Simulation summary

We ran HSE06 hybrid DFT on aluminum on the zirconium site in Sr2Zr3O8 (C2/m) (Wyckoff position 2a (0, 0, 0)) (remark: further charges may be stable) and found that its (-/+) level relative to the valence band maximum is 1.42 eV and its (-/+) level's depth below the conduction band minimum is 4.09 eV.